DFT results

formula, symmetry, theory, result
La3RhTe2, I4/mmm, r2SCAN+rVV10, mean Bader charge (La) 1.49 e; mean Bader charge (Rh) -1.84 e; mean Bader charge (Te) -1.31 e
Mn₃(P₂O₇)₂, "P-1, no. 2", r2SCAN+U, mean Bader charge (Mn) 1.82 e; mean Bader charge (P) 3.88 e; mean Bader charge (O) -1.50 e
SrCo₂Br₆, "C2/c, no. 15", r2SCAN+U+rVV10, mean Bader charge (Sr) 1.61 e; mean Bader charge (Co) 1.10 e; mean Bader charge (Br) -0.63 e
WMoPt₃, "C2/m, no. 12", r2SCAN meta-GGA, mean Bader charge (W) 1.04 e; mean Bader charge (Mo) 0.87 e; mean Bader charge (Pt) -0.64 e